{"compound": "LaPdSb2", "space_group": "P4/nmm", "system": "on the lattice of LaAgSb2", "method": "r2SCAN meta-GGA", "density of states within about 0.2 eV of the Fermi energy [states/eV per atom]": 0.758}
{"compound": "GeSiO4", "space_group": "Cc", "method": "DFT (PBE)", "remark": "doubtful", "harmonic mean of the directional hole effective masses [m₀]": 4.410}
{"compound": "beta-quartz silicon(IV) oxide", "system": "(11-20) plane strained biaxially by -3.6%, remaining dimensions unchanged", "method": "non-SCC DFTB (tight binding)", "energy relative to the unstrained structure [meV atom⁻¹]": 37.89, "mean biaxial stress (tension positive) [GPa]": -13.80}
{"compound": "SbGaSe2Te", "space_group": "#8", "method": "PBE+D3(BJ)", "unit-cell parameter a [angstrom]": 18.89, "b-axis lattice constant [angstrom]": 3.933, "lattice constant c [angstrom]": 6.914, "volumetric mass density [g/cc]": 6.207, "⟨d_NN⟩ [angstrom]": 2.739, "interaxial angle β in the conventional cell [deg]": 96.38}
{"compound": "RbMnTe2", "space_group": "#119", "system": "+1% (100) biaxial strain", "method": "DFT (PBE)", "average volume per atom [Å³ per atom]": 35.7}
{"compound": "CeB6 (cerium hexaboride)", "space_group": "#221", "system": "uniaxial strain ε = +0.5% along [111]", "method": "PBEsol+D3(BJ)", "net spin moment [μB/atom]": 0.09}
{"compound": "La5Sn3", "space_group": "#193", "method": "r2SCAN meta-GGA", "formation energy [eV atom⁻¹]": -0.83}
{"compound": "AuCu2Bi3", "space_group": "#164", "method": "DFT (PBE)", "average volume per atom [Å³ per atom]": 24.0}
{"compound": "LaCrAsS", "space_group": "#129", "method": "DFT (PBEsol)", "formation energy [eV atom⁻¹]": -1.01}
{"compound": "ScAlO3 (scandium orthoaluminate)", "space_group": "#167", "method": "SevenNet-l3i5 (machine-learned potential)", "lowest Γ-point phonon frequency excluding acoustic modes (imaginary reported as negative) [1/cm]": -207.5}
{"compound": "InGaZnO4 (indium gallium zinc oxide)", "space_group": "#160", "system": "+0.75% (0001) biaxial strain", "method": "DFT (PBE)", "energy relative to the unstrained structure [meV atom⁻¹]": 1.025, "mean biaxial stress (tension positive) [GPa]": 1.790}
{"compound": "HfSSe", "space_group": "#12", "method": "r2SCAN+D3(BJ)", "avg. NN distance at the Hf site (6 neighbors) [angstrom]": 2.604}
{"compound": "CaCu5-type LaCo5", "method": "DFT-LDA", "net spin moment [μB/atom]": 1.07, "experiment": "saturation moment per atom = 1.18 μB (CaCu5 type, 4.2 K)"}
{"compound": "Ti2CuAl", "space_group": "#123", "method": "PET-OMAD-S (machine-learned potential)", "formation energy [eV atom⁻¹]": -0.24}
{"compound": "tetragonal BaTiO3", "space_group": "P4mm", "system": "+1% biaxial strain in the (100) plane", "method": "GW (G₀W₀@PBE)", "calculated bandgap [eV]": 3.37, "experiment": "BaTiO3 (P4mm): band gap = 3.3 eV (n-type)"}
{"compound": "MnP-type nickel monosilicide", "space_group": "#62", "method": "DFT (PBEsol)", "density of states within about 0.2 eV of the Fermi energy [states/eV per atom]": 0.257, "energy relative to the P213 phase [meV atom⁻¹]": -84.99}